Within B3LYP-D4/C-PCM, the aqueous oxidation of the Ge-H bond of GeH3-H by H2O2 with F⁻ (3 further explicit waters, etchant at 1 mol/L, its parts already together, one-step oxidation) (remark: this method missed its lab check; ωB97M-V's barriers for Ge and SiGe are far above those from measured etch rates) is found to have a Gibbs energy rise at 25 °C (between the two points that set ωB97M-V's barrier) of 149.5 kJ/mol.